Simulation summary

amorphous SiO2 surface with OH at an areal density of 4.1 nm⁻², F atom (bonded to Si of the surface) of reacted BF3 (split into BF2 (on O) and F (on Si)), adsorbed at an areal density of 0.69/nm²
functional: HSE06 ΔSCF on r2SCAN+rVV10 geometries
remark: its lab check passed, but had no case like this; one small patch, and a learned potential made the glass; the surface is metastable, as it has a lower form; other products may be lower
BE(F 1s) relative to E_vac of the surface prior to adsorption (single-line experimental calibration): 693.23 eV

am-Al2O3 with a surface F concentration of 7.2 at./nm², surface F atom (bonded to Al, and to Al of the adsorbate; 0.4 Å above the adsorbate-free surface's top heavy atom) beside intact adsorbed AlMe2Cl, adsorbed at an areal density of 0.90/nm²
functional: HSE06 ΔSCF on r2SCAN+rVV10 geometries
remark: its lab check passed, but had no case like this; one small patch, and a learned potential made the glass; the surface is metastable, as it has a lower form; a bond of the surface opens
BE(F 1s) relative to E_vac of the surface prior to adsorption (single-line experimental calibration): 693.39 eV

pristine TiN(100), F atom (bonded to Ti of the surface; one of 2 alike) of reacted octafluorocyclobutane (split into C4F6 (on Ti) and 2 × F (on Ti)), adsorbed at an areal density of 0.86/nm²
functional: r2SCAN ΔSCF on r2SCAN+rVV10 geometries
remark: its lab check passed, but had no case like this; other products may be lower
F 1s core-level binding energy relative to EF (calibrated against one experimental peak): 684.01 eV

hydroxylated monoclinic HfO2(-111) surface (2.3 terminal OH/nm², 2.3 bridging OH/nm²), F atom (bonded to Hf of the surface; accepting an H bond from O) of reacted HF (split into F (on Hf) and H (on O)), adsorbed at an areal density of 0.76/nm²
functional: PBEsol ΔSCF on r2SCAN+rVV10 geometries
remark: its lab check passed, but had no case like this; other products may be lower
BE(F 1s) relative to E_vac of the surface prior to adsorption (single-line experimental calibration): 689.49 eV

Si(100)-(2×1), with one H on each dimer atom, F atom (in CHF2; bonded to C; one of 2 alike) of reacted CF2 (turned into CHF2 (with H from the slab, on Si)), coverage 0.85 per nm²
functional: HSE06 ΔSCF on r2SCAN+rVV10 geometries
remark: other products may be lower
BE(F 1s) relative to E_vac of the surface prior to adsorption (single-line experimental calibration): 691.23 eV

Ru(0001) (clean surface), F atom (bonded to C; F-C 1.35 Å; one of 3 alike) of intact adsorbed hexafluoroacetylacetone (enol), adsorbed at an areal density of 0.99/nm²
functional: r2SCAN ΔSCF on r2SCAN+rVV10 geometries
remark: its lab check passed, but had no case like this
F 1s core-level binding energy relative to EF (calibrated against one experimental peak): 687.16 eV

clean (010)-oriented NiSi surface (Pnma convention, b shorter than a and c), F atom (in C2F3O; bonded to C; one of 3 alike) of reacted CF3COOH (split into OH (on Si) and C2F3O (on Ni and Si)), adsorbed at an areal density of 0.89/nm²
functional: PBEsol ΔSCF on r2SCAN+rVV10 geometries
remark: its lab check passed, but had no case like this; the thin slab distorts; the surface is metastable, as it has a lower form; other products may be lower
F 1s core-level binding energy relative to EF (calibrated against one experimental peak): 686.76 eV

pristine RuAl(110), F atom (bonded to Al of the surface) of reacted XeF2 (split into Xe (on Ru), F (on Al) and F (on Al and Ru)), adsorbed at an areal density of 1.00/nm²
functional: r2SCAN ΔSCF on r2SCAN+rVV10 geometries
remark: its lab check passed, but had no case like this; other products may be lower
F 1s core-level binding energy relative to EF (calibrated against one experimental peak): 684.09 eV

NH2- and NH-covered beta-phase Si3N4(0001) (6.0 and 6.0 per nm², respectively), F atom (bonded to W; one of 6 alike) of intact adsorbed WF6, adsorbed at an areal density of 0.67/nm²
functional: HSE06 ΔSCF on r2SCAN+rVV10 geometries
remark: its lab check passed, but had no case like this; less sure, as electrons probably drifted into a level that the hole pulls down
BE(F 1s) relative to E_vac of the surface prior to adsorption (single-line experimental calibration): 689.65 eV

bare amorphous InGaZnO4, F atom (in C5HF6O2; bonded to C; one of 6 alike) of reacted hexafluoroacetylacetone (enol) (split into C5HF6O2 (on In and Zn) and H (on O)), coverage 0.86 per nm²
functional: PBEsol ΔSCF on r2SCAN+rVV10 geometries
remark: its lab check passed, but had no case like this; one small patch, and a learned potential made the glass; other products may be lower
BE(F 1s) relative to E_vac of the surface prior to adsorption (single-line experimental calibration): 693.61 eV